Calculated properties

Task: estimate the r2SCAN result for TiCrH3 in P4/nmm.
Answer: mean atomic volume 8 Å^3/atom